a CuInP2S6-type monolayer of AgSbP2Se6, in a form with no polar shift, on the polar form's lattice | r²SCAN (remark: not checked against measurements; it has no polar well) | E − E<sub>polar</sub>: -0.01 meV per 10-atom cell
CuYP<sub>2</sub>Se<sub>6</sub> monolayer with the CuInP<sub>2</sub>S<sub>6</sub> prototype structure, undisplaced configuration, polar-phase lattice constants | HSE06 on r²SCAN+rVV10 geometries (remark: not checked against measurements) | E − E<sub>polar</sub>: 56.81 meV per 10-atom cell
single-layer AgLaP2S6 with the CuInP2S6 structure, paraelectric reference structure, own optimized lattice constants | GGA-PBEsol (remark: not checked against measurements) | E − E<sub>polar</sub>: 164.06 meV per 10-atom cell